As4LaPd6 [P-6m2, hexagonal] by r²SCAN → imaginary dielectric function ε_2 (interband only) at 3 eV 12, imaginary dielectric function ε_2 (interband only) at 5 eV 7.7